DFT results

We ran rev-vdW-DF2 on the step Nb(CH3)3Cl2* + H* → Nb(CH3)3Cl* + HCl* on NbSi2(10-12) with Si termination (remark: a lower path, on which other bonds change too, may exist) and found that its Nb-Cl distance in the transition state (breaking bond) is 3.69 Å, its Cl-H distance in the transition state (forming bond) is 1.41 Å, its magnitude of the transition state's imaginary frequency (rigid slab) is 73 cm-1, its net Bader charge on the adsorbate in the transition state is -0.92 e and its zero-point correction to the forward barrier is -0.08 eV.